Compound, Symmetry, System, Method, Remark, Result
"thermal ALD of Mo on Mo(111) from Mo(C6H6)2, then N2H4", -, "doses: 10 Pa for 2 s then 100 Pa for 10 s, with 5 s purges", a mean-field microkinetic model on optB88-vdW//rev-vdW-DF2 (worse than guessing on published processes), "this model missed its lab check; the model has no sink for the precursor's carbon, so any that stays limits growth; saturation is unsure, as dense layers rebuild the surface; no growth of Mo, with solid MoC favoured; that may be false, as this functional puts deposition too far uphill", net Mo gain per ALD cycle at a substrate temperature of 400 °C 0.00 atoms/nm²
amorphous HfO2 on amorphous In3GaZn2O8, -, O atom (bonded to 3 In at 2.17 to 2.42 Å and 1 Hf at 2.21 Å; 5.0 Å from the defect's centre; 1.1 Å into the amorphous In3GaZn2O8 from the interface) at an O vacancy (charge 0; 0.1 Å into the amorphous HfO2 from the interface) in a stack, HSE06, one small model of the interface, net charge on O from ground-state IAO population analysis -0.85 e
bixbyite In₂O₃, -, "F_O–Zn_In center, charge +1, spin 1/2, on the In site with 6 O at a mean 2.19 Å, about C1 symmetry, nucleus: In with 6 O at 2.17 to 2.22 Å, 2.22 Å from the atom with the most spin", PBEsol on HSE06 geometries, the isotropic part lacks core polarization, A_iso(¹¹⁵In) -65.3 MHz; ¹¹⁵In anisotropic HF coupling A_aniso (A∥ = A_iso + 2A_aniso) 0.69 MHz
an extra Na atom in amorphous ZrB2, -, "relaxed from the largest voids, mean over sites", PBEsol on r2SCAN geometries, not checked against measurements; a learned potential made the glass, solution energy with bulk sodium as the reference state 2.25 eV
Mn diffusion along the Σ11 symmetric tilt grain boundary of fcc Cu with boundary plane (332) and tilt axis [11̄0], -, -, RPBE, the same calculation in r2SCAN missed its lab check, energy difference between substitutional Mn and the most stable state of Mn there 0.00 eV; energy of the Mn_Cu–V_Cu pair relative to the most stable Mn state there 0.28 eV; excess energy of interstitial or interstitialcy Mn over the most favorable Mn state there 0.66 eV
NbSi₂, #180, Alᵢ defect, RPBE on r2SCAN geometries, not checked against measurements; it pushes an atom of Si off its site, E_sol(Al) vs. bulk Al 3.32 eV
exchange reaction Ti(CH₃)₂Cl₂(g) + Al(CH₃)₃(g) → Ti(CH₃)₃Cl(g) + Al(CH₃)₂Cl(g), -, -, transition-state theory with Eckart tunneling on ωB97M-V//ωB97X-D3(BJ), "not checked against measurements; a lower saddle may exist; overstated, as the saddle lies below the reactants", log10 of the ratio of reaction rate to collision rate at 100 °C in the high-pressure limit -2.6; log10 of the ratio of reaction rate to collision rate at 200 °C in the high-pressure limit -3.2; log10 of the ratio of reaction rate to collision rate at 300 °C in the high-pressure limit -3.7; log10 of the ratio of reaction rate to collision rate at 400 °C in the high-pressure limit -3.9
sphalerite-type CdTe, -, "Re_Cd defect, total spin moment of 1 μB in the +2 charge state and 0 μB in the +1 charge state", HISS, such values missed their lab check, full width at half maximum of the emission band at 0 K for electron capture at charge +2 0.13 eV
hydroxylated anatase TiO₂(001) surface (4.7 terminal OH/nm²), -, "C atom (bonded to 3 H and C) of intact adsorbed MeCHO, surface coverage 0.78 nm⁻²", PBEsol ΔSCF on r2SCAN+rVV10 geometries, "the real surface's full reconstruction is left out; at best metastable, as a reacted form is lower", "C 1s core-level binding energy (CLBE, from the surface's pre-adsorption vacuum level, aligned to one measured peak) 291.16 eV"
surface-hydroxylated m-ZrO₂(001) (7.5 OH_br/nm²), -, "surface O atom (bonded to H and 2 Zr, and to Zr of the adsorbate; level with the adsorbate-free surface's top heavy atom) beside the adsorbed product of the step O-H* + Zr(NMe2)4 → O-Zr(NMe2)3* + HNMe2, surface coverage 0.93 nm⁻²", r2SCAN+rVV10, the product may have lower forms, bond length d(O-H) 0.96 Å; minimum bond distance r_min(O–Zr) 2.18 Å; largest bonded O–Zr distance 2.38 Å; length of the O-Zr bond to the adsorbed species 2.23 Å
complexation of aqueous [NbO(OH)₃(H₂O)₂] by C₂H₄O₂ to form [NbO(C₂H₃O₂)(OH)₂(H₂O)₂] with loss of H₂O, -, "ligand, in any protonation state: acetate", r2SCAN-D4/SMD//B3LYP-D4 with no outer waters, "not checked against measurements, and ωB97M-V/SMD's mean absolute error on binding constants is 9.3 log units", log_10 K (25 °C) 2.7
surface step Al(CH₃)₂Cl(ads) → Al(CH₃)Cl(ads) + CH₃(ads) on Al/Rh-terminated RhAl(110) with a preadsorbed CH₃ coverage of 7.9 nm⁻², -, periodic surface cell of 1.01 square nanometres, harmonic transition-state theory on RPBE//rev-vdW-DF2, "may be too fast, as any rise to the separated fragments isn't counted", "common logarithm of the reaction probability per surface collision from the gas phase at 300 °C, layer blocking not included -42.8"
bare amorphous Al2O3, -, "C atom (in CH3O; bonded to 3 H and O) of reacted MeOH (split into CH3O (on Al) and H (on O)), coverage 0.90 per nm²", PBEsol ΔSCF on r2SCAN+rVV10 geometries, "not checked against measurements; one small patch, and a learned potential made the glass; other products may be lower", shift in carbon 1s binding energy from that of C bonded to 3 H and O in methanol vapor -0.78 eV
gaseous As(NMe2), -, name: (dimethylamido)arsenic, binary-encounter-Bethe (BEB) theory on G0W0 levels//ωB97X-D3(BJ), this method missed its lab check; a ground state's spin is unsure, total electron-impact ionization cross section at the peak 12.9 Å²
interstitial O near the interface of SiO2 on 4H-SiC(1-100), -, "0.1 Å into the amorphous SiO2 from interface 2, bonded to 3 Si at charge +2, bonded to 2 Si at charge -2", r2SCAN, one site in one model; its rebonding leaves an atom further out short of a bond; its depth differs with its charge; the same calculation in HSE06 missed its lab check, "E_t − E_v (0/-2), 4H-SiC 2.57 eV"
α-quartz SiO₂(0001) at an F density of 9.7 per nm², -, "etch step (*O)2SiF2 + CF3(g) → (*O)SiF2(CF3) + *O• (CF3• breaking the Si-O back bond, from the Si side), in-plane supercell area: 1.44 nm2", r2SCAN+rVV10, -, d(Si–C) of the new bond in the product 1.92 Å